DFT results

PBEsol, with HSE06's band energies gives MgGa2SnN4 (space group Pmn21) (carriers: electrons) an electron mobility from full matrix elements, along the best axis of 1400 cm²/(V s), a weighted electron mobility, the mobility times the density-of-states mass to the power 3/2 of 110 cm²/(V s), a momentum relaxation time of electrons of 150 fs, a size of the Seebeck coefficient with 10¹⁸ electrons per cm³, by that model of 250 μV/K, an acoustic phonons' share of the electrons' resistance, to the nearest 5% of 25 % and an electrons' density-of-states mass on HSE06's bands of 0.20 mₑ.